Calculations on a surface Ta atom (bonded to 10 Ta, and to C and O of the adsorbate; 0.1 Å above the adsorbate-free surface's top heavy atom) beside intact adsorbed acetic acid on clean (110) surface of tantalum (coverage = 0.81/nm2) with PBEsol ΔSCF on r2SCAN+rVV10 geometries (remark: at best metastable, as a reacted form is lower) yield a core-level Ta 4f7/2 binding energy (from the Fermi level, calibrated to one measured line) of 22.13 eV and a core-level Ta 4f7/2 binding-energy shift (relative to the substrate's own line) of 0.57 eV.